First-principles data

According to PBEsol+U, SrNi3 (space group R-3m) has a density of states within about 0.2 eV of the Fermi level of 0.993 states/eV per atom and a mean Fermi velocity of 2.694 10⁵ m/s.
According to r2SCAN, PtGe2 (space group Pnnm) (+3.6% uniaxial strain along [001]) has a density of states within about 0.2 eV of the Fermi level of 0.419 states/eV per atom, an energy relative to the unstrained cell of 3.640 meV/atom and a uniaxial stress, positive in tension of 1.547 GPa.
According to LDA, Cu2PbSe2Te (space group Imm2) has a density of states within about 0.2 eV of the Fermi level of 0.612 states/eV per atom.
At the WC level, NiAl4Pb (space group P4/mmm) shows a density of states within about 0.2 eV of the Fermi level of 0.381 states/eV per atom.